Simulation summary

Ba5Sn3 (space group I4/mcm), r2SCAN structure by PBEsol → Sharvin conductance per unit area through the (001) plane 0.0358 ×10¹⁵ S/m², Sharvin conductance per unit area through the (100) plane 0.0798 ×10¹⁵ S/m², Sharvin conductance per unit area through the (110) plane 0.0822 ×10¹⁵ S/m², Sharvin conductance per unit area through the (101) plane 0.0751 ×10¹⁵ S/m², Sharvin conductance per unit area through the (111) plane 0.0789 ×10¹⁵ S/m²
In-Ga-Zn oxide (amorphous, 2:1:1 metal atomic ratio), O atom (bonded to 3 In and 1 Zn; to 2 In, 1 Ga and 1 Zn without the defect; 2.66 Å from the defect) at interstitial H (charge -1; as H on metal; nearest metals In at 1.8 Å, Zn at 1.9 Å, Zn at 1.9 Å, Zn at 2.3 Å and Ga at 3.2 Å) by HSE06 on r2SCAN geometries (remark: such values missed their lab check; a learned potential made the glass; usually not the lowest form at this charge; the sign means little, as η is near 1) → ¹⁷O quadrupolar coupling constant C_Q -3.79 MHz
cubic Ir (space group Fm3̄m), free-standing (100) nanofilm (thickness 1.16 nm), 6-atomic-layer slab, ordered O adsorption on the top side at a coverage of 6.7 × 10¹⁴ atoms/cm² by PBEsol on rescaled r2SCAN geometries → density of states at the Fermi energy per conductor atom 1.09 states/(eV atom)
borophosphosilicate glass with a 3:2:14 molar ratio of boron to phosphorus to silicon (model composition Si₂₈B₆P₄O₇₅), one NO molecule, energetically preferred site in one glass model, centered 3.02 Å from the nearest atom of the unperturbed network, closest approach N–O at 2.90 Å by rev-vdW-DF2 on r2SCAN+rVV10 geometries (remark: not checked against measurements; the glass is a bond-switching model; the search can miss sites where the gas takes an electron or reacts) → binding energy of the dissolved species in the host (free gas as zero, negative if bound) -0.30 eV
adsorbed HI + adsorbed F → adsorbed HF + adsorbed I over Rh(111) by optB88-vdW//rev-vdW-DF2 (remark: not checked against measurements) → Δ_rE for separately adsorbed species -1.73 eV
aqueous Ta-O scission with H₂O₂ as the etching species (no O-O cleavage, TaO(OH)₂-OTaO(OH)₂ cluster for Ta₂O₅), 3 additional explicit waters, etchant concentration 1 mol/L, via initial coordination of the entering group to the metal by ωB97M-V/SMD//B3LYP-D4 (remark: this method missed its lab check; includes the metal's uptake of water; the metal may hold too few waters; forms with a further bridge, which can be much lower, were left out) → Gibbs free energy of association of the separated reactants into the reactant complex at 25 °C -68.1 kJ mol⁻¹, relative Gibbs energy of TS1 (Ta-O formation, 25 °C, separated reactants taken as zero) -51.2 kJ mol⁻¹, free energy of intermediate 1 (bond not yet cleaved, new ligand other than water bound to the metal) at 25 °C with respect to the separated reactants -54.4 kJ mol⁻¹, free energy of intermediate 2, with the bond unbroken and a new non-aqua ligand on the metal centre, relative to the isolated reactants at 25 °C -75.4 kJ mol⁻¹, Gibbs free energy of TS3 (Ta–O bond formation with H transfer) relative to the separated reactants at 25 °C -53.0 kJ mol⁻¹, free-energy change from the separated reactants to the third intermediate at 25 °C (scissile bond intact, incoming non-water group coordinated to the metal) -105.4 kJ mol⁻¹
baddeleyite-type HfO₂, Zr_Hf-V_O, on O bonded to 4 Hf at 2.20 Å on average, magnetization 1 μB per cell at charge +1 and 0 μB per cell at charge 0, not the lowest-energy form at charge +1 by r2SCAN (remark: such barriers missed their lab check, and real ones can be far lower) → classical electron trapping barrier from configuration-coordinate potential energy curves, defect charge +1 before capture 0.18 eV, electron capture barrier from Marcus theory (initial charge state +1) 0.16 eV
gas-phase reaction Zr(vinyl)(OMe)3 → ZrH(OMe)3 + C2H2 by ωB97M(2)//PBE0-D3(BJ) (remark: not checked against measurements) → one-step activation enthalpy at 298 K 190.8 kJ mol⁻¹
In-Ga-Zn oxide (amorphous, 5:1:6 metal atomic ratio), Zn atom (bonded to 4 O; 2.88 Å from the defect) at an O vacancy holding one H (charge -1; as H on metal; the missing O was bonded to 1 In, 1 Ga and 1 Zn; nearest metals Ga at 1.6 Å, In at 2.2 Å, Zn at 2.9 Å, In at 3.3 Å and In at 3.5 Å) by LAK on r2SCAN geometries (remark: such values missed their lab check; a learned potential made the glass; it may ionize in a larger cell; metals trap two of the electrons, and in HSE06 such forms are almost never as stable as charge +1) → nuclear quadrupole coupling constant C_Q of ⁶⁷Zn 42.5 MHz
In-Ga-Zn oxide (amorphous, 1:3:2 metal atomic ratio), O atom (neighbours Ga at 1.86 Å (which has 4 O), Zn at 1.89 Å (3 O), Ga at 1.99 Å (5 O); 2.43 Å from the defect) at interstitial H (charge 0; as H on metal; nearest metals Zn at 1.7 Å, Zn at 1.9 Å, Zn at 2.7 Å, In at 2.8 Å and Zn at 2.8 Å) by LAK on r2SCAN geometries (remark: a learned potential made the glass; this form is never the stable one in HSE06) → s contribution to the local spin moment in the PAW sphere 0.003 electrons, spin-up minus spin-down p occupancy of the atom's PAW sphere 0.090 electrons
the gas-phase reaction BCl2(OEt) → BHCl2 + MeCHO by r2SCAN-D4//PBE0-D3(BJ) (remark: not checked against measurements) → enthalpy of reaction at 298 K 203.0 kJ mol⁻¹
gaseous SF3Cl⁻, doublet, anion of: chlorotrifluorosulfur by ωB97X-D3(BJ) → widest F–S–F angle 165 °
gaseous methylsilane (SiH3Me), C atom (bonded to 3 H and Si), isolated molecule by r2SCAN ΔSCF on r2SCAN+rVV10 geometries → binding energy E_b of the carbon 1s level with respect to the vacuum level on a scale anchored to one measured peak 290.42 eV, C 1s binding energy shift relative to C bonded to 4 H in gas-phase CH₄ -0.42 eV, C 1s BE shift, initial-state part (reference: C bonded to 4 H in gas-phase CH₄) 0.26 eV, final-state component ΔE_final of the C 1s shift from C bonded to 4 H in CH₄ gas -0.68 eV
monoclinic (P21/c) ZrO2 with S on 6.25% of the anion sites, stress-free, Zr32O60S4 cell by HSE06 → tr(ε^S)/3 (static, relative) 22.0, smallest principal component of the clamped static dielectric tensor 18.6, ε_2^S (static, ε_1^S ≤ ε_2^S ≤ ε_3^S, principal values) 22.7, highest principal component of the static clamped-strain permittivity 24.5
gaseous Ir(C5Me5)(CO), name: carbonyl(pentamethylcyclopentadienyl)iridium by PBE0-D3(BJ)//ωB97X-D3(BJ) (remark: not checked against measurements; a ground state's spin is unsure) → ionisation energy (vertical) 6.30 eV, adiabatic ionization potential 6.12 eV, vertical electron affinity EA_v 1.01 eV, electron affinity E(optimized neutral) − E(optimized anion) 1.29 eV
amorphous In₂O₃, O atom (of a hydroxyl; neighbours In at 2.18 Å (which has 6 O), In at 2.18 Å (5 O), In at 2.57 Å (6 O); H at 0.970 Å; 0.97 Å from the defect) at interstitial H (charge +1; as a hydroxyl; nearest metals In at 2.6 Å, In at 2.6 Å, In at 2.8 Å, In at 2.8 Å and In at 3.5 Å), broadened by 1 eV, energy scale aligned to the experimental peak of ZnO by r2SCAN with half a core hole (remark: such values missed their lab check; a learned potential made the glass) → O K-edge onset energy (σ = 0.25 Mb) 533.63 eV, center of mass of the O K-edge XAS spectrum between 528 and 548 eV 539.43 eV, X-ray absorption peak energy E_p (O K edge, 1st of 2 peaks) 537.3 eV, E_peak (O K-edge XAS, 2nd of 2 peaks) 540.6 eV
the reaction Mo(CH2CHCH2)Cp(CO)2* + O* → Mo(cyclo[CCHCHCHCH])(CH2CHCH2)(CO)2* + OH* on Mo(110) by rev-vdW-DF2 (remark: this method puts whole depositions too far uphill) → Δ_rE for separately adsorbed species 0.43 eV
the gas-phase reaction SiCl(CH3)3 → Si(CH2)(CH3)2 + HCl by transition-state theory on ωB97M-V//PBE0-D3(BJ) with Lindemann falloff (remark: this method missed its lab check on main-group rates; the saddle lies below the separated products) → log10 k(T, p) in s⁻¹ for T = 300 °C, p = 100 Pa, bath gas N₂ -14.5
HfO₂ (polar orthorhombic Pca2₁) doped with Al on 6.25% of the cation sublattice and charge-balanced by vacancies on 1.56% of O sites, (001) film, -3% epitaxial strain, one Hf₃₀Al₂O₆₃ SQS supercell by r2SCAN+rVV10 → effective coordination number of Al 5.4, average bond distance of Al to its bonded neighbors 1.910 Å, effective coordination number of Hf 6.7, average bond distance of Hf to its bonded neighbors 2.103 Å, effective coordination number of O 3.4, average bond distance of O to its bonded neighbors 2.088 Å
surface reaction WO(OH)_ads → WO_ads + OH_ads over W(110) by optB88-vdW//rev-vdW-DF2 (remark: the same calculation in rev-vdW-DF2 missed its lab check) → transition-state energy relative to the adsorbed reactant 1.10 eV
tetragonal Re₂Al (space group I4/mmm), off-stoichiometric, +0.2 at.% Re by RPBE + transition-state theory with r2SCAN vibrations (remark: the same calculation in r2SCAN missed its lab check on diffusion in compounds; a lower path may exist) → Arrhenius activation energy of the basal-plane mass-transport diffusion coefficient of complete formula units (not a tracer coefficient) at 300 °C 4.70 eV, log10 of the mass-transport (not tracer) diffusion coefficient of whole formula units in cm²/s at 100 °C in the basal plane -65.7, log10 of the mass-transport (not tracer) diffusion coefficient of whole formula units in cm²/s at 300 °C in the basal plane -43.5, log10 of the mass-transport (not tracer) diffusion coefficient of whole formula units in cm²/s at 400 °C in the basal plane -37.4
gas-phase addition pathway from OsO₄ + BH₃ to OsH(O)₃(BH₂O) by r2SCAN-D4//ωB97X-D3(BJ) (remark: not checked against measurements; DFT didn't confirm the whole path) → 298 K enthalpy of the transition structure for elementary step 2 of 2 on the singlet PES relative to infinitely separated reactants -14.3 kJ mol⁻¹
BF₃ on Ru(0001) precovered with 0.25 ML O in hcp sites, (2×2) cell, molecular adsorption, coverage 0.99 nm⁻² by r2SCAN+rVV10 → E_def(surface) 0.29 eV, adsorbate preparation energy 1.65 eV, interaction energy of the deformed adsorbate and surface -2.70 eV, nonlocal correlation contribution to the adsorption energy (dispersion) -0.26 eV, zero-point vibrational energy difference upon adsorption 0.01 eV, highest harmonic wavenumber of the adsorbate 1282 cm⁻¹
4H-SiC (space group P6₃mc), O_C-V_C, global-minimum configuration found for each charge state by HSE06 (remark: not checked against measurements) → V_rel (q = +2, E_F = VBM) -1.7 Å^3, relaxation volume (charge state +2, electron reservoir at the CBM) -1.0 Å^3, sensitivity of the defect formation energy to biaxial tensile strain in the (001) plane, charge state +2, electron chemical potential at the VBM 244 meV/%, rate of change of the formation energy with uniaxial-stress tensile strain along [100], q = +2, Fermi energy at the valence band edge, lowest value over orientations 52 meV/%, strain coefficient of the formation energy (tension positive) for uniaxial loading along [100] with free lateral relaxation, most positive over orientations, charge +2, Fermi level at E_V 119 meV/%
In-Ga-Zn oxide (amorphous, 2:1:3 metal atomic ratio), Ga atom (neighbours O at 1.84, 1.85 and 1.86 Å; H at 1.61 Å; nearest metal In at 3.03 Å; 1.61 Å from the defect) at an O vacancy holding two H (charge 0; as two H on metals; the missing O was bonded to 1 In, 1 Ga and 2 Zn; nearest metals Ga at 1.9 Å, Zn at 2.1 Å, Zn at 2.1 Å, In at 2.4 Å and Zn at 3.3 Å) by LAK ΔSCF on r2SCAN geometries (remark: not checked against measurements; a learned potential made the glass) → XPS chemical shift ΔE_b of the Ga 2p level relative to its mean in the defect-free film 0.09 eV
formation of Al* and H* from AlH* on an Al₃Ta(110) slab with Al termination by rev-vdW-DF2 (remark: this method missed its lab check) → transition-state energy relative to the adsorbed reactant 0.04 eV
Si, Sn_Si-V_Si, charge -1, spin 1/2, about C2h symmetry, nucleus: Si with 4 Si at 2.36 to 2.38 Å, 6.69 Å from the atom with the most spin, mean of 2 alike by HSE06 (remark: sensitive to the k-mesh; the isotropic part lacks core polarization) → Fermi-contact hyperfine coupling a for silicon-29 4.76 MHz, anisotropic ²⁹Si hyperfine constant b (A∥ = a + 2b) 0.58 MHz
the aqueous cleavage of the Si-N bond of Si(OH)3-NHSiF3 (a cluster model of silicon nitride) by acid hydrolysis with H3O⁺, 3 further explicit waters, etchant at 1 mol/L, associative path by LC-ωPBE-D3(BJ)/SMD//B3LYP-D4 (remark: this method missed its lab check; probably too high, as the hydronium must stay beside the bond) → Gibbs free energy of association of the separated reactants into the reactant complex at 25 °C 34.2 kJ mol⁻¹, relative Gibbs energy of TS1 (Si-O formation, 25 °C, separated reactants taken as zero) 86.6 kJ mol⁻¹, Gibbs free energy change for forming the intermediate adduct from the separated reactants at 25 °C 58.9 kJ mol⁻¹, G_rel of transition state 2 (H transfer and Si–N bond rupture, 25 °C, zero at the isolated reactants) 57.4 kJ mol⁻¹, ΔG_PC relative to isolated reactants (T = 25 °C) 19.2 kJ mol⁻¹
amorphous Al2O3 with 7.2 OH per nm², reaction OH* + APTES → C9H22NO3Si* + H2O (APTES = (3-aminopropyl)triethoxysilane), 1.11 nm² cell by r2SCAN+rVV10 (remark: not checked against measurements; one patch of a glass that a learned potential made; the slab has a lower form) → ΔE, separated reactants → adsorbed products -1.51 eV, net reaction energy with reactants and products at infinite separation -0.50 eV, desorption energy E_des of the gas-phase product 1.01 eV
first intermediate in the aqueous cleavage of the Si-O bond of Si(OH)3-OH by HF2⁻, 3 further explicit waters, etchant at 1 mol/L, associative path; at this point: adduct by B3LYP-D4/C-PCM → length of the Si–O bond to the leaving group 1.751 Å, new Si–F bond length 1.757 Å, angle of the new bond relative to the bond to the leaving group 179 °
reactant-side complex on the gas-phase pathway from HfCl₄ + Si(OH)(CH₃)(OSiH₃)₂ to Hf(OSi(CH₃)(OSiH₃)₂)Cl₃ + HCl, singlet; second reactant: a molecular model of a silanol beside a methyl; surface modeled: a low-k organosilicate by r2SCAN-D4//ωB97X-D3(BJ) (remark: not checked against measurements) → relative enthalpy ΔH at 298 K (isolated reactants taken as zero) -78.9 kJ mol⁻¹
cubic Pt (space group Fm3̄m), decohesion between adjacent (100) planes by r2SCAN (remark: this method missed its lab check; a lower, probably false magnetic state was set aside; leaves out plastic flow and lattice trapping) → mode I Griffith fracture toughness 0.82 MPa m^0.5